Calculations on CaAu2 in Imma with RPBE + Boltzmann transport (remark: the same calculation in r2SCAN missed its lab check) yield a phonon-limited electrical resistivity along a at 373 K of 15.0 μΩ cm, a b-axis phonon-limited resistivity at 373 K of 30.7 μΩ cm, a ρc(373 K), phonon-limited of 18.5 μΩ cm and a directionally averaged electron-phonon resistivity at 373 K of 19.6 μΩ cm.